Simulation summary

| Formula | Symmetry | Case | Theory | Remark | Result |
|---|---|---|---|---|---|
| orthorhombic HfO2 | Pca21 | fluorine replacing oxygen, O sublattice position coordinated by 3 Hf atoms, mean separation 2.10 Å, total spin magnetization 0 μB (charge state +1), 1 μB (charge state 0) | DFT-HSE06 | one charge is never the lowest (negative U); such values missed their lab check | reorganisation energy λ for q = +1, starting at the q = 0 equilibrium geometry 1.25 eV; Huang–Rhys S of the final charge state +1 after a vertical transition at the geometry of charge state 0 34; effective vibrational energy ħΩ of the charge +1 state along the +1/0 configuration coordinate 31 meV; effective vibrational energy ħΩ of the charge 0 state along the +1/0 configuration coordinate 29 meV; photoluminescence linewidth at 0 K for recombination of a valence-band hole with the defect in charge state 0 0.56 eV |
| wurtzite GaN | - | phosphorus replacing nitrogen, N↑ − N↓ equivalent to 1 μB at q = +1 and 0 μB at q = 0 | DD-r²SCAN | from an extrapolated curve; such values missed their lab check | reorganisation energy λ for q = +1, starting at the q = 0 equilibrium geometry 0.33 eV; Huang–Rhys S of the final charge state +1 after a vertical transition at the geometry of charge state 0 7.3 |
| corundum (Al2O3) | - | phosphorus replacing oxygen, total magnetization (μB): 1 for q = +2, 0 for q = +1, metastable minimum for q = +1 | DFT-r2SCAN | one charge is never the lowest (negative U); such values missed their lab check | reorganisation energy λ for q = +2, starting at the q = +1 equilibrium geometry 1.32 eV; Huang–Rhys S of the final charge state +2 after a vertical transition at the geometry of charge state +1 26; effective vibrational energy ħΩ of the charge +2 state along the +2/+1 configuration coordinate 41 meV; reorganisation energy λ for q = +1, starting at the q = +2 equilibrium geometry 1.51 eV; Huang–Rhys S of the final charge state +1 after a vertical transition at the geometry of charge state +2 30; effective vibrational energy ħΩ of the charge +1 state along the +2/+1 configuration coordinate 42 meV |
| diamond cubic Si | Fd-3m | interstitial H next to interstitial O, net spin 0 μB at charge +1 and 1 μB at charge 0 | DFT-r2SCAN | one charge is never the lowest (negative U); such values missed their lab check | reorganisation energy λ for q = +1, starting at the q = 0 equilibrium geometry 0.06 eV; Huang–Rhys S of the final charge state +1 after a vertical transition at the geometry of charge state 0 1.9; effective vibrational energy ħΩ of the charge +1 state along the +1/0 configuration coordinate 29 meV; reorganisation energy λ for q = 0, starting at the q = +1 equilibrium geometry 0.04 eV; Huang–Rhys S of the final charge state 0 after a vertical transition at the geometry of charge state +1 1.7; effective vibrational energy ħΩ of the charge 0 state along the +1/0 configuration coordinate 23 meV |
| quartz (SiO2) | P3221 | interstitial sodium atom, total magnetization (μB): 1 for q = 0, 0 for q = -1, metastable minimum for q = -1 | DD-r²SCAN | one charge is never the lowest (negative U); such values missed their lab check | reorganisation energy λ for q = 0, starting at the q = -1 equilibrium geometry 3.73 eV; reorganisation energy λ for q = -1, starting at the q = 0 equilibrium geometry 2.05 eV |
| 4H-SiC | P63mc | interstitial W, net spin 0 μB at charge +2 and 1 μB at charge +1 | DFT-r2SCAN | such values missed their lab check | reorganisation energy λ for q = +2, starting at the q = +1 equilibrium geometry 0.44 eV; Huang–Rhys S of the final charge state +2 after a vertical transition at the geometry of charge state +1 16; effective vibrational energy ħΩ of the charge +2 state along the +2/+1 configuration coordinate 23 meV; reorganisation energy λ for q = +1, starting at the q = +2 equilibrium geometry 0.41 eV; Huang–Rhys S of the final charge state +1 after a vertical transition at the geometry of charge state +2 12; effective vibrational energy ħΩ of the charge +1 state along the +2/+1 configuration coordinate 28 meV |
| monoclinic InGaZnO4 | P2/m | defect pair of an interstitial hydrogen atom and an oxygen vacancy defect, ordered-cation cell, O site, neighbours 1 Ga + 3 In, d_avg = 2.15 Å, M = 0 μB (q = +3), M = 1 μB (q = +2), metastable at q = +2 | HISS | one charge is never the lowest (negative U); the pair isn't bound at some charges; an unsure charge correction; from an extrapolated curve; such values missed their lab check | reorganisation energy λ for q = +2, starting at the q = +3 equilibrium geometry 0.91 eV; Huang–Rhys S of the final charge state +2 after a vertical transition at the geometry of charge state +3 35 |
| β-Si3N4 | P63/m | Mg on Si's site next to a vacancy of N, on the N site with 3 Si neighbours at a mean 1.73 Å, net spin 0 μB at charge -1 and 1 μB at charge -2 | HISS | such values missed their lab check | reorganisation energy λ for q = -1, starting at the q = -2 equilibrium geometry 1.04 eV; Huang–Rhys S of the final charge state -1 after a vertical transition at the geometry of charge state -2 24; effective vibrational energy ħΩ of the charge -1 state along the -1/-2 configuration coordinate 37 meV; reorganisation energy λ for q = -2, starting at the q = -1 equilibrium geometry 1.09 eV; Huang–Rhys S of the final charge state -2 after a vertical transition at the geometry of charge state -1 24; effective vibrational energy ħΩ of the charge -2 state along the -1/-2 configuration coordinate 40 meV |
| HfZrO4 | Pc | vacancy of O, on the O site with 2 Hf + 2 Zr neighbours at a mean 2.19 Å, net spin 0 μB at charge 0 and 1 μB at charge -1, in a metastable form at charge 0 | DFT-HSE06 | from an extrapolated curve; such values missed their lab check | reorganisation energy λ for q = -1, starting at the q = 0 equilibrium geometry 0.74 eV; Huang–Rhys S of the final charge state -1 after a vertical transition at the geometry of charge state 0 19 |
| monoclinic ZrO2 | P21/c | vacancy of O, on the O site with 4 Zr neighbours at a mean 2.21 Å, net spin 0 μB at charge 0 and 1 μB at charge -1 | DFT-r2SCAN | such values missed their lab check | reorganisation energy λ for q = 0, starting at the q = -1 equilibrium geometry 0.60 eV; Huang–Rhys S of the final charge state 0 after a vertical transition at the geometry of charge state -1 12; effective vibrational energy ħΩ of the charge 0 state along the 0/-1 configuration coordinate 37 meV; effective vibrational energy ħΩ of the charge -1 state along the 0/-1 configuration coordinate 31 meV |
| 2H-AlN | - | nitrogen on the aluminum site, N↑ − N↓ equivalent to 1 μB at q = +1 and 0 μB at q = 0 | DD-r²SCAN | such values missed their lab check | reorganisation energy λ for q = +1, starting at the q = 0 equilibrium geometry 1.59 eV; Huang–Rhys S of the final charge state +1 after a vertical transition at the geometry of charge state 0 24; effective vibrational energy ħΩ of the charge +1 state along the +1/0 configuration coordinate 61 meV; reorganisation energy λ for q = 0, starting at the q = +1 equilibrium geometry 1.02 eV; Huang–Rhys S of the final charge state 0 after a vertical transition at the geometry of charge state +1 13; effective vibrational energy ħΩ of the charge 0 state along the +1/0 configuration coordinate 71 meV |
| hafnon (HfSiO4) | - | oxygen vacancy defect, N↑ − N↓ equivalent to 0 μB at q = +2 and 1 μB at q = +1 | DFT-r2SCAN | one charge is never the lowest (negative U); such values missed their lab check | reorganisation energy λ for q = +2, starting at the q = +1 equilibrium geometry 2.45 eV; reorganisation energy λ for q = +1, starting at the q = +2 equilibrium geometry 2.19 eV |